Computed values

Crystal & Case & Functional & Remark & Isotropic hyperfine interaction with the ²⁹Si nucleus [MHz] & Anisotropic part b of the silicon-29 hyperfine interaction (where A∥ = a + 2b) [MHz] \\
\hline
c-silicon & nitrogen on a lattice site next to zinc on a lattice site, charge 0, spin 1/2, about Cs symmetry, nucleus: Si with 4 Si at 2.36 to 2.38 Å, 2.36 Å from the atom with the most spin, mean of 2 alike & HSE06 hybrid DFT & the isotropic part lacks core polarization & -12.9 & -6.11 \\